Formula, Case, Method, Remark, Result
cleavage of the Si(OH)2-Si backbond by HF2⁻ in water on an edge of the H-capped Si10 cage model of Si(100), "associative attack at 1 molar etchant, with 3 more water molecules included explicitly", ωB97M-V/SMD//B3LYP-D4, this method missed its lab check, "E_elec(RC) rel. to isolated reactants -60.2 kJ mol⁻¹; TS1 electronic energy relative to infinitely separated reactants (Si-F bond forming, H transferring) -16.8 kJ mol⁻¹; electronic energy of intermediate 1 (adduct) referenced to the infinitely separated reactants -46.5 kJ mol⁻¹; TS2 electronic energy referenced to the free reactants (Si-Si bond-breaking step) -37.8 kJ mol⁻¹; electronic energy of the second intermediate (bond cleaved, new group on the central atom) relative to the separated reactants -49.0 kJ mol⁻¹; electronic energy of TS3 (3 H transfers) relative to the separated reactants -25.8 kJ mol⁻¹"
acid hydrolysis of the Ta–O bond in the Ta2O5 cluster model TaO(OH)2-OTaO(OH)2 by aqueous H3O⁺, "with 6 extra water molecules treated explicitly, 1 mol L⁻¹ etchant, via hydrolysis", ωB97M-V/SMD//B3LYP-D4, "this method missed its lab check; includes the metal's uptake of water; the metal may hold too few waters; forms with a further bridge, which can be much lower, were left out", E_elec(RC) rel. to isolated reactants -199.3 kJ mol⁻¹; electronic barrier to Ta–O bond scission measured from the separated reactants -95.7 kJ mol⁻¹; product complex (PC) electronic energy relative to infinitely separated reactants -140.1 kJ mol⁻¹